Computed values

crystal & space group & theory & remark & calculated band gap [eV] \\
\hline
monoclinic BaPr$_{2}$S$_{4}$ & P2/m & r²SCAN & 4f levels left out & 1.85 \\
tetragonal La$_{2}$SnS$_{4}$ & I-42d & HSE06 with spin-orbit coupling & - & 2.19 \\